DFT results

Within RPBE, ordered In0.25Ga0.25Al0.5As0.5Sb0.5 in Pm is found to have a calculated VBM–CBM gap of 0.00 eV.